Calculated properties

a free-standing (111) film of 5 cation layers cut from polar orthorhombic (Pca21) HfO2, polar axis c, with 2 H2O taken up on each face and 1 × (H⁺ taken off on the positive face and H⁺ added on the negative face) per 45 Å² cell by r²SCAN+rVV10 (remark: not checked against measurements) → mean cation Bader charge QB in cation layer 1 from the positively polarised surface 2.66 e, mean cation Bader charge QB in cation layer 2 from the positively polarised surface 2.67 e, mean cation Bader charge QB in cation layer 3 from the positively polarised surface 2.66 e, mean cation Bader charge QB in cation layer 4 from the positively polarised surface 2.67 e, mean cation Bader charge QB in cation layer 5 from the positively polarised surface 2.65 e
the gas-phase reaction InH2Et → InH2 + Et by a collision-limit estimate on ωB97M(2)//PBE0-D3(BJ) (remark: not checked against measurements) → upper bound on log10(k∞/s⁻¹) at 200 °C -9.2, upper bound on log10(k∞/s⁻¹) at 300 °C -4.4, upper bound on log10(k∞/s⁻¹) at 400 °C -1.0
gaseous MoMeF4, name: tetrafluoro(methyl)molybdenum by ωB97X-D3(BJ) → largest F–Mo–F bond angle 179 degrees
clean (111) surface of copper, surface Cu atom (bonded to H and 9 Cu; level with the adsorbate-free surface's top heavy atom; one of 3 alike) beside reacted SiH3(NiPr2) (split into C6H16NSi (on Cu) and H (on Cu)), coverage = 1.14/nm2 by r²SCAN on r²SCAN+rVV10 geometries (remark: other products may be lower) → ground-state Bader charge of Cu 0.08 e, Bader charge on Cu in the core-hole state, including the charge of the hole 0.57 e, max–min spread in initial-state Cu 2p3/2 chemical shifts among like atoms 0.12 eV
gaseous ZnMe(CH2tBu) by PBE0-D3(BJ) → molecular dipole 0.26 D, E(HOMO) -6.83 eV, theoretical HOMO-LUMO energy gap 6.48 eV, zero point energy 482.2 kJ mol⁻¹, standard absolute molar entropy, 298 K 424 J/(mol K), ω of the strongest IR band (harmonic) 3114 cm^-1
rutile germanium dioxide (P4₂/mnm, tetragonal), Ge-site Cu, lowest formation energy configuration for each q by DD-r²SCAN (remark: the supercell may bias an open shell's anisotropy; not checked against measurements) → rate of change of the formation energy with equibiaxial tensile strain in (001), charge -2, Fermi level at the top of the valence band -182 meV/%, strain sensitivity of the charged-state formation energy at the VBM, q = -2, uniaxial tensile stress along [100], signed per unit tensile strain -48 meV/%
isolated neutral Si–V atom pair, lowest state found, head-on (180° c.m. scattering), c.m. energies by scalar-relativistic CCSD(T) (remark: not checked against measurements) → distance of closest approach at 1 eV 1.706 Å, distance of closest approach at 3 eV 1.600 Å, distance of closest approach at 10 eV 1.400 Å, distance of closest approach at 30 eV 1.166 Å, distance of closest approach at 100 eV 0.917 Å, distance of closest approach at 300 eV 0.673 Å
bare TiN(100) surface, full inhibitor layer of ethanol (bound by EtOH → C2H5O* + ½ H2), 1.78 nm² slab cell, inhibitor loading 6.7 molecules/nm² by RPBE//r²SCAN+rVV10 (remark: r2SCAN+rVV10 missed its lab check on layers' densities and losses) → mean ΔEr per molecule -0.45 eV, reaction energy for refilling the vacancy left by the most weakly bound molecule 0.21 eV
3C-SiC (F-43m), La on C's site, charge +3, La relaxed off the site, no free-carrier scattering, 1e20 defects/cm³ by r²SCAN + T-matrix and Boltzmann transport (remark: this method missed its lab check on dopants that give free carriers; the defect's scattering is probably a little low) → mode-averaged phonon-defect scattering rate at ν = 2 THz 4.5 ns⁻¹, mode-averaged phonon-defect scattering rate at ν = 3 THz 680 ns⁻¹, mode-averaged phonon-defect scattering rate at ν = 4 THz 330 ns⁻¹, mode-averaged phonon-defect scattering rate at ν = 6 THz 110 ns⁻¹, mode-averaged phonon-defect scattering rate at ν = 8 THz 210 ns⁻¹, mode-averaged phonon-defect scattering rate at ν = 12 THz 210 ns⁻¹
isolated neutral Nb–Re atom pair, lowest-lying state found, measured from the free-atom dissociation limit by scalar-relativistic MP2 (remark: not checked against measurements) → two-body interaction energy at 0.4 Å separation 7079.0 eV, two-body interaction energy at 0.45 Å separation 4955.9 eV, two-body interaction energy at 0.5 Å separation 3488.6 eV, two-body interaction energy at 0.6 Å separation 1845.7 eV, two-body interaction energy at 0.7 Å separation 1053.6 eV, two-body interaction energy at 0.8 Å separation 619.0 eV
[NbO(O₂)(OH)₃(H₂O)]²⁻(aq), distorted pentagonal bipyramidal, singlet, ligand bound by 2 O; ligand, in any protonation state: peroxide by B3LYP-D4/C-PCM with no outer waters → distance from the niobium center to the ligand's closest coordinating oxygen 2.031 Å, longest bond length from Nb to the ligand's O 2.040 Å, Nb–O bond length for the oxo ligand 1.771 Å, length of the shortest Nb–OH bond 2.078 Å, maximum Nb–O bond length to a hydroxide ligand 2.087 Å, Nb–O(H2O) bond length 2.589 Å
clean Ge(001)-2×1, reaction Si2H6(g) → Si2H5* + H* (dissociative adsorption) at the two atoms of one dimer (bare Ge and bare Ge), 2.56 nm² cell by transition-state theory on HSE06-D3(BJ)//r²SCAN+rVV10 (remark: r2SCAN+rVV10 missed its lab check on barriers) → log10 of the gas-surface reaction rate in s⁻¹ per free site at a reactant gas pressure of 1 Torr and 300 °C 2.4, log10 of the gas-surface reaction rate in s⁻¹ per free site at a reactant gas pressure of 1 Torr and 400 °C 2.3, log10 of the gas-surface reaction rate in s⁻¹ per free site at a reactant gas pressure of 1 Torr and 500 °C 2.2, log10 k (s⁻¹) for barrier crossing from the adsorbed state, 300 °C 7.1, log10 k (s⁻¹) for barrier crossing from the adsorbed state, 400 °C 7.9, log10 k (s⁻¹) for barrier crossing from the adsorbed state, 500 °C 8.4
gas-phase dissociative ionization e⁻ + GeMe2(OH)2 → GeMe2(OH) + OH⁺ + 2 e⁻ by B2GP-PLYP-D3(BJ)//ωB97X-D3(BJ) (remark: not checked against measurements) → thermochemical onset at 0 K 17.54 eV
bare CoSi2(111), ending in a Si-Co-Si trilayer, Mo atom (in F4Mo; bonded to 4 F, and to Co of the surface) of reacted MoF6 (split into F4Mo (on Co and Si) and 2 × F (on Si)), coverage 0.91 per nm² by r²SCAN ΔSCF on r²SCAN+rVV10 geometries (remark: not checked against measurements; other products may be lower; less sure for a transition metal in a compound) → Mo 3d5/2 chemical shift from molybdenum bonded to 6 F in the free MoF₆ molecule, vacuum-referenced by adding the adsorbate-free surface's work function -8.39 eV, Mo 3d5/2 BE shift due to initial-state effects, relative to Mo with bonds to 6 F in MoF₆ vapor, with the adsorbate-free surface's WF added -3.61 eV, core-hole screening part of ΔEB(Mo 3d5/2) relative to Mo coordinated by 6 F in MoF₆(g), with the adsorbate-free work function Φ added -4.78 eV
wurtzite gallium nitride, B–N complex (B_Ga–Nᵢ), charge 0, spin 1/2, about Cs symmetry, nucleus: Ga with 4 N at 1.92 to 1.94 Å, 2.97 Å from the atom with the most spin by hybrid DFT (HSE06) (remark: the isotropic part lacks core polarization) → principal value of A(⁶⁹Ga) closest to zero -34.3 MHz, ⁶⁹Ga A-tensor eigenvalue of intermediate magnitude -35.7 MHz, largest-magnitude principal value of the ⁶⁹Ga hyperfine tensor -37.3 MHz
gaseous BCl2(NH2), name: aminodichloroborane by PBE0-D3(BJ)//ωB97X-D3(BJ) (remark: not checked against measurements) → adiabatic ionisation potential (AIP) 10.41 eV
β-Si3N4 (P63/m), interstitial Pt, net spin 1 μB at charge +1 and 0 μB at charge 0 by DD-r²SCAN → configuration-coordinate difference ΔQ between the q = +1 and q = 0 equilibrium geometries 10.04 amu^½ Å, peak atomic displacement for the +1/0 charge-state pair 0.69 Å
SiCl₂SiCl₃ adsorbed on the Si-precovered (2.6 nm⁻²), Ni/Si-terminated (111) surface of NiSi, A = 1.16 nm² by rev-vdW-DF2 → net charge of the adsorbed species by Bader analysis -0.17 e, change in surface work function after adsorption 0.22 eV, highest harmonic vibrational frequency of the adsorbate 578 cm^-1
InGaZnO₄ with an amorphous structure, Ga atom (bonded to 5 O; 3.52 Å from the defect) at an O vacancy holding one H (charge +1; as H on metal; the missing O was bonded to 3 In and 1 Ga; nearest metals In at 2.2 Å, Ga at 2.3 Å, In at 2.3 Å, In at 2.7 Å and Ga at 3.6 Å) by DFT (r2SCAN) (remark: not checked against measurements; a learned potential made the glass; without the cell's charged background, about 0.2 eV higher per unit of positive charge; with the core hole its sign may differ) → ΔEB(Ga 1s, initial state) with respect to the pristine-film Ga average 0.40 eV, initial-state Ga 1s core-level binding energy shift relative to the same atom in the defect-free structure -0.07 eV
gas-phase reaction SiCl3(CH2CH2CH3) + Si(O)(OSiH3)3 → SiCl3(CH2CHCH3) + Si(OH)(OSiH3)3, second reactant: a molecular model of a non-bridging oxygen, which is an Si-O radical; surface modeled: silica by PBE0-D3(BJ)//ωB97X-D3(BJ) (remark: not checked against measurements) → molar reaction enthalpy ΔrH at T = 298 K -107.4 kJ mol⁻¹
a-SiO₂ slab with 4.1 surface OH per nm², reaction O-H* + HfCl4 → O-HfCl3* + HCl at a full inhibitor layer of pivalic acid (bound by tBuCOOH + OH* → C5H9O2* + H2O; 2.8 per nm²), surface cell area 1.45 nm², p = 10 Pa by transition-state theory on optB88-vdW//r²SCAN+rVV10 (remark: not checked against measurements; one patch of a glass that a learned potential made; the slab has a lower form; with estimated vibrations) → log10 of the net rate per site in s⁻¹ at 150 °C, ignoring competing reactions 4.2, log10 of the net rate per site in s⁻¹ at 250 °C, ignoring competing reactions 4.1, log10 of the net rate per site in s⁻¹ at 350 °C, ignoring competing reactions 3.8
reaction Ru(C2H5)Cp(CO)* → Ru(C2H5)(Cp)* + CO* on Ru(0001) by rev-vdW-DF2 (remark: this method missed its lab check) → activation energy from the adsorbed reactant 0.18 eV
amorphous Al2O3 with 7.2 OH per nm², reaction OctSH → C8H17S* + H* (by S-H scission; OctSH = 1-octanethiol), 2.22 nm² cell by r²SCAN+rVV10 (remark: this method missed its lab check on barriers; one patch of a glass that a learned potential made; the slab has a lower form) → Ea from the adsorbed state 0.68 eV, ΔE‡ relative to the separated reactants -0.63 eV
tantalum carbide (TaC) (Fm3̄m, cubic), O randomly substituted for C, 24% of C sites, equivalent to 12.0 per 100 total lattice sites, no thermal vibrations, isotropic average by LDA + Kubo-Greenwood on PBEsol geometries (remark: not checked against measurements) → residual electrical resistivity 80.7 μΩ-cm, ρ_res/c (c = defect concentration) 6.7 μΩ cm per % of sites